Computed values

formula  case  theory  result
gaseous Y(HCOO)Cl2  -  ωB97X-D3(BJ)  total dipole moment 3.21 D
gaseous Hg2(S2CNEt2)4  from the crystal with space group P21/c, 2 formula units per primitive cell  rev-vdW-DF2  permanent dipole moment 0.00 D; average length of the Hg–S bonds 2.639 Å
gaseous V(C5H5)2F  from the P2/c structure with 4 formula units per primitive unit cell  rev-vdW-DF2  permanent dipole moment 2.78 D; lowest normal-mode frequency (harmonic) 19 1/cm; average length of the V–F bonds 1.881 Å; average length of the V–C bonds 2.292 Å